At the EV93 level, an AlBiO₆Sr₂(100) slab (I4/m, no. 87) (8.3 Å thin film) shows a CBM depth below vacuum of 4.6 eV.
According to LDA, an ordered In₀.₆Ga₀.₄P₀.₄Sb₀.₆(112̄0) slab (R3m, no. 160) (8.6 Å thin film) has a CBM depth below vacuum of 4.0 eV.
At the optB88-vdW level, the (010) surface of InGa4NAs4 (Cm) (7.8 Å film) shows a CBM depth below vacuum of 4.2 eV.
According to r2SCAN, an orthorhombic LaS₂(100) slab (4.0 Å thin film) has a CBM depth below vacuum of 3.2 eV.
At the HSE06 level, the (110) surface of BaCa4Te5 (C2/m) (8.6 Å film) shows a CBM depth below vacuum of 2.7 eV.
According to TM, a neutral Cu vacancy (V_Cu) in a sheet of CuO₄S (supercell size: 24 atoms) has a CBM depth below vacuum of 7.1 eV.
At the rev-vdW-DF2 level, an atomically thin sheet of Cl₂HLa (R3m, no. 160) (1L nanosheet) shows a CBM depth below vacuum of 3.6 eV.
According to HSE06, a CaMgP₄Si₂(100) slab (I4̄, no. 82) (12.6 Å thin film) has a CBM depth below vacuum of 4.2 eV.
According to r²SCAN+rVV10, the (110) surface of Rb2NaCrF6 (Fm-3m) (8.9 Å film) has a CBM depth below vacuum of 2.5 eV.
At the optB88-vdW level, an ordered Rb₀.₅Li₀.₅Br(100) slab (Immm, no. 71) (10.7 Å thin film) shows a CBM depth below vacuum of 2.3 eV.
At the HISS level, the (100) surface of InAlSe2 (P-1) (14.8 Å film) shows a CBM depth below vacuum of 3.7 eV.
At the vdW-DF3-opt1 level, a BeSeTe₃Zn₃(010) slab (Cm, no. 8) (6.2 Å thin film) shows a CBM depth below vacuum of 3.7 eV.
According to r²SCAN+rVV10, an atomically thin sheet of Br₆HfLi₂ (P3̄1m, no. 162) (2 layers thick) has a CBM depth below vacuum of 3.8 eV.
At the HSE06 level, a (100) film of MgBiS2Br (about 13 Å thick (on the ordered crystal's own axes), with In for the outermost Bi) shows a CBM depth below vacuum of 3.4 eV.
At the PBEsol level, a GaO₄Ta(100) slab (I4₁md, no. 109) (9.8 Å thin film) shows a CBM depth below vacuum of 5.6 eV.
According to vdW-DF-cx, the (11-20) surface of B2PSb (R3m) (10.4 Å film) has a CBM depth below vacuum of 4.6 eV.